DFT results

We ran rVV10 on Ta2NbMoSe8 (space group P-6m2) and found that its density of states within about 0.4 eV of the Fermi energy is 0.567 states/eV per atom, its isotropic shear modulus μ (Hill approximation) is 22.45 GPa, its Hill Young's modulus E_H is 58.10 GPa, its C11 is 143.4 GPa, its C12 is 47.72 GPa and its C13 is 11.86 GPa.
When Mn substituting for Fe in YFeIrSi2 (space group I-4m2) (1 in 5) is calculated with DFT-LDA, the density of states within about 0.4 eV of the Fermi energy is 0.556 states/eV per atom, the electron spin polarization in an energy window around E_F is -8.67 %, the total spin magnetic moment of the cell is 2.01 μ_B and the max. atomic spin moment m_s is 2.209 μ_B.
We ran SOGGA on Rh substituting for Mo in A15 Mo3Si (space group Pm-3n) (1 in 24) and found that its density of states within about 0.4 eV of the Fermi energy is 0.534 states/eV per atom.
We ran r2SCAN meta-GGA on Pt_Pd⁰ (next to 2 Mg, 8 Pd and 2 Pt) in triclinic Mg2Pt3Pd8 (space group No. 2) (supercell size: 26 atoms) and found that its density of states within about 0.4 eV of the Fermi energy is 1.020 states/eV per atom.
We ran vdW-DF2 on a neutral Pd vacancy in LaPdNiSb2 (space group P4/nmm) (30-atom cell) and found that its density of states within about 0.4 eV of the Fermi energy is 0.482 states/eV per atom.
We ran r2SCAN meta-GGA on As_Nb⁰ in tetragonal BaNbAs (space group No. 129) (supercell size: 24 atoms) and found that its density of states within about 0.4 eV of the Fermi energy is 0.473 states/eV per atom.
We ran DFT (PBEsol) on Ir_Ti⁰ in hexagonal Ti2IrAl3 (space group No. 194) (supercell size: 36 atoms) and found that its density of states within about 0.4 eV of the Fermi energy is 0.836 states/eV per atom, its total spin magnetic moment of the cell is 0.000 μ_B and its max. atomic spin moment m_s is 0.000 μ_B.
When tetragonal TiNb2Mo5 (space group No. 139) is calculated with HISS, the density of states within about 0.4 eV of the Fermi energy is 0.657 states/eV per atom.
We ran rev-vdW-DF2 on In_Mg in tetragonal Mg2TaPd9 (space group No. 123) (1-in-8 replacement) and found that its density of states within about 0.4 eV of the Fermi energy is 0.672 states/eV per atom.
We ran vdW-DF3-opt2 on tetragonal HfPt2Ni (space group No. 123) and found that its density of states within about 0.4 eV of the Fermi energy is 0.296 states/eV per atom.
When rock-salt InAs (space group Fm-3m) is calculated with PBEsol+D3, the density of states within about 0.4 eV of the Fermi energy is 0.506 states/eV per atom.
When Mo_Pt in L12 TiPt3 (space group No. 221) (1-in-24 replacement) is calculated with OFR2 (remark: doubtful), the density of states within about 0.4 eV of the Fermi energy is 0.515 states/eV per atom.
We ran r2SCAN meta-GGA on Al_Pt (12-fold site) in tetragonal CrPt5As (space group No. 123) (1-in-20 replacement) and found that its density of states within about 0.4 eV of the Fermi energy is 0.636 states/eV per atom, its electron spin polarization in an energy window around E_F is 58.80 %, its total spin magnetic moment of the cell is 14.48 μ_B and its max. atomic spin moment m_s is 3.326 μ_B.
We ran HSE06 hybrid DFT on Hf_Ca in monoclinic Ca2YAu2AgIn3 (space group No. 8) (1-in-6 replacement) and found that its density of states within about 0.4 eV of the Fermi energy is 0.365 states/eV per atom.
We ran vdW-DF3-opt1 on Ca4Ag2ZnGa (space group R-3m) and found that its density of states within about 0.4 eV of the Fermi energy is 0.662 states/eV per atom.
When Ag substituting for Ni in IrCoNiAl3 (space group P3m1) (1 in 6) is calculated with DFT-LDA, the density of states within about 0.4 eV of the Fermi energy is 0.577 states/eV per atom, the total spin magnetic moment of the cell is 0.005 μ_B and the max. atomic spin moment m_s is 0.001 μ_B.
When Cd_In in tetragonal LaPd9In2 (space group No. 123) (1-in-4 replacement) is calculated with HSEsol, the density of states within about 0.4 eV of the Fermi energy is 0.446 states/eV per atom.
We ran r²SCAN-L on Pb substituting for Ga (12-fold site) in LaCu4Ga6 (space group P-6m2) (1 in 18) and found that its density of states within about 0.4 eV of the Fermi energy is 0.333 states/eV per atom.
When O_N in tetragonal manganese(II) nitride (space group No. 123) (1-in-16 replacement) is calculated with r2SCAN meta-GGA, the density of states within about 0.4 eV of the Fermi energy is 0.315 states/eV per atom, the electron spin polarization in an energy window around E_F is -0.18 %, the total spin magnetic moment of the cell is 0.177 μ_B and the max. atomic spin moment m_s is 3.681 μ_B.
When V_Al⁰ (11-fold site) in tetragonal CrCoAl5 (space group No. 123) (supercell size: 28 atoms) is calculated with r2SCAN meta-GGA, the density of states within about 0.4 eV of the Fermi energy is 0.424 states/eV per atom, the electron spin polarization in an energy window around E_F is 6.55 %, the total spin magnetic moment of the cell is 12.9 μ_B and the max. atomic spin moment m_s is 3.003 μ_B.
When Ni3Sn-type Ti3In is calculated with vdW-DF3-opt1, the density of states within about 0.4 eV of the Fermi energy is 1.290 states/eV per atom.
When a neutral Y vacancy in Y2FeAl4Ge2 (space group I4/mmm) (36-atom cell) is calculated with r²SCAN+SOC, the density of states within about 0.4 eV of the Fermi energy is 0.417 states/eV per atom.
We ran r²SCAN+rVV10 on a neutral Ag vacancy (next to 12 Ag) in CrAg7 (space group Fm-3m) (32-atom cell) and found that its density of states within about 0.4 eV of the Fermi energy is 0.286 states/eV per atom, its electron spin polarization in an energy window around E_F is -5.49 %, its total spin magnetic moment of the cell is 18.42 μ_B and its max. atomic spin moment m_s is 4.182 μ_B.
When Ru_Ir in tetragonal Sr2IrCoSi2 (space group No. 115) (1-in-4 replacement) is calculated with HSE12s, the density of states within about 0.4 eV of the Fermi energy is 0.439 states/eV per atom.
We ran DFT (PBEsol) on Au substituting for Ag in Ba2AgZn3 (space group Fmmm) (1 in 4) and found that its density of states within about 0.4 eV of the Fermi energy is 0.673 states/eV per atom.
When rhombohedral Ag6Al (space group No. 148) is calculated with HISS, the density of states within about 0.4 eV of the Fermi energy is 0.235 states/eV per atom.
When Rh_Ru in cubic TaRuNi4 (space group No. 216) (1-in-4 replacement) is calculated with OFR2, the density of states within about 0.4 eV of the Fermi energy is 1.147 states/eV per atom, the electron spin polarization in an energy window around E_F is -11.78 %, the total spin magnetic moment of the cell is 4.947 μ_B and the max. atomic spin moment m_s is 0.373 μ_B.
We ran DFT (PBEsol) on Ag_Ir in cubic Ti2CrIr (space group No. 225) (1-in-8 replacement) and found that its density of states within about 0.4 eV of the Fermi energy is 0.898 states/eV per atom, its electron spin polarization in an energy window around E_F is -29.13 %, its total spin magnetic moment of the cell is 3.819 μ_B and its max. atomic spin moment m_s is 0.701 μ_B.
When Ni substituting for Co (site 5 of 7) in CoCu (space group P3m1) (4.76% Ni) is calculated with DFT (PBEsol), the density of states within about 0.4 eV of the Fermi energy is 0.804 states/eV per atom, the electron spin polarization in an energy window around E_F is -50.65 %, the total spin magnetic moment of the cell is 31.72 μ_B and the max. atomic spin moment m_s is 1.622 μ_B.
We ran r2SCAN meta-GGA on v_Ir⁰ in tetragonal VWIr2 (space group No. 123) (supercell size: 32 atoms) and found that its density of states within about 0.4 eV of the Fermi energy is 0.740 states/eV per atom.
When a neutral Sb vacancy in InGa3As3Sb (space group R3m) (32-atom cell) is calculated with r2SCAN meta-GGA, the density of states within about 0.4 eV of the Fermi energy is 0.117 states/eV per atom.
We ran HSE06 hybrid DFT on Ni_Cu in tetragonal La2Rh3CuAl4 (space group No. 115) (1-in-4 replacement) and found that its density of states within about 0.4 eV of the Fermi energy is 0.581 states/eV per atom.